Simulation summary

- gaseous RhCp(py), name: (cyclopentadienyl)(pyridine)rhodium: ωB97X-D3(BJ) shortest center-to-ligand Rh-C distance 2.206 Å, longest center-to-ligand Rh–C distance 2.296 Å, distance between Rh and N 2.963 Å, angle at Rh between the Cp ring center and N 141 deg
- gaseous RhCp(C2Me2)⁻, doublet, anion of: (2-butyne)(cyclopentadienyl)rhodium: ωB97X-D3(BJ) shortest center-to-ligand Rh-C distance 1.980 Å, longest center-to-ligand Rh–C distance 2.354 Å, C2Me2-Rh-Cp angle 180 degrees
- gaseous Rh(EtCp)(cod)⁺, doublet, cation of: (1,5-cyclooctadiene)(ethylcyclopentadienyl)rhodium: ωB97X-D3(BJ) shortest center-to-ligand Rh-C distance 2.169 Å, longest center-to-ligand Rh–C distance 2.246 Å, EtCp-Rh-cod angle 164 degrees
- gaseous Rh(C2H4)(CO)⁺, singlet, cation of: carbonyl(ethylene)rhodium: ωB97X-D3(BJ) (remark: a ground state's spin is unsure) shortest center-to-ligand Rh-C distance 1.820 Å, longest center-to-ligand Rh–C distance 2.096 Å, C-Rh-C2H4 angle 90 degrees
- gaseous Rh(allyl)(CO)2⁻, doublet, anion of: (allyl)dicarbonylrhodium: ωB97X-D3(BJ) shortest center-to-ligand Rh-C distance 1.873 Å, longest center-to-ligand Rh–C distance 2.275 Å, C–Rh–C interatomic angle 100 deg, smallest C-Rh-allyl angle 127 degrees, largest C-Rh-allyl angle 133 degrees
- gaseous RhCp(PMe3)⁻, doublet, anion of: (cyclopentadienyl)(trimethylphosphine)rhodium: ωB97X-D3(BJ) shortest center-to-ligand Rh-C distance 2.339 Å, longest center-to-ligand Rh–C distance 2.384 Å, distance between Rh and P 2.137 Å, angle at Rh between the Cp ring center and P 149 deg
- gaseous RhCp(C2Me2)(CO)⁻, doublet, rearranged, anion of: (2-butyne)(carbonyl)(cyclopentadienyl)rhodium: ωB97X-D3(BJ) distance between the closest pair of rhodium and carbon atoms 1.874 Å
- gaseous RhCp(C4H6), name: (butadiene)(cyclopentadienyl)rhodium: ωB97X-D3(BJ) shortest center-to-ligand Rh-C distance 2.090 Å, longest center-to-ligand Rh–C distance 2.272 Å, C4H6-Rh-Cp angle 175 degrees
- gaseous RhCp2, name: bis(cyclopentadienyl)rhodium: ωB97X-D3(BJ) shortest center-to-ligand Rh-C distance 2.210 Å, longest center-to-ligand Rh–C distance 2.290 Å, centroid–Rh–centroid angle of the Cp rings 180 deg
- gaseous Rh(EtCp)(C2H4)2⁺, doublet, cation of: (ethylcyclopentadienyl)bis(ethylene)rhodium: ωB97X-D3(BJ) shortest center-to-ligand Rh-C distance 2.166 Å, longest center-to-ligand Rh–C distance 2.260 Å, C2H4-Rh-C2H4 angle 96 degrees, smallest C2H4-Rh-EtCp angle 130 degrees, largest C2H4-Rh-EtCp angle 131 degrees
- gaseous Rh(MeCp)(cod), cod: 1,5-cyclooctadiene: PBE0-D3(BJ) min. d(Rh-C) (central atom–ligand) 2.097 Å, maximum Rh-C distance between the central atom and its ligands 2.271 Å, intrinsic atomic orbital (IAO) charge of the central Rh atom 0.72 e, Bader charge of the central Rh atom 0.48 e
- gaseous Rh(C2H4)2⁻, singlet, anion of: bis(ethylene)rhodium: ωB97X-D3(BJ) shortest center-to-ligand Rh-C distance 2.041 Å, longest center-to-ligand Rh–C distance 2.100 Å, C2H4-Rh-C2H4 angle 141 degrees
- gaseous Rh(allyl)2⁻, singlet, anion of: bis(allyl)rhodium: ωB97X-D3(BJ) shortest center-to-ligand Rh-C distance 2.067 Å, longest center-to-ligand Rh–C distance 2.156 Å, allyl-Rh-allyl angle 179 degrees
- gaseous RhCp(NH3), name: ammine(cyclopentadienyl)rhodium: ωB97X-D3(BJ) shortest center-to-ligand Rh-C distance 2.213 Å, longest center-to-ligand Rh–C distance 2.331 Å, distance between Rh and N 2.197 Å, angle at Rh between the Cp ring center and N 147 deg
- gaseous RhCp(PF3), name: (cyclopentadienyl)(trifluorophosphine)rhodium: ωB97X-D3(BJ) (remark: a ground state's spin is unsure) shortest center-to-ligand Rh-C distance 2.103 Å, longest center-to-ligand Rh–C distance 2.312 Å, distance between Rh and P 2.111 Å, angle at Rh between the Cp ring center and P 135 deg
- gaseous Rh(MeCp)(C2H4)2, name: bis(ethylene)(methylcyclopentadienyl)rhodium: ωB97X-D3(BJ) shortest center-to-ligand Rh-C distance 2.103 Å, longest center-to-ligand Rh–C distance 2.269 Å, C2H4-Rh-C2H4 angle 96 degrees, C2H4-Rh-MeCp angle 132 degrees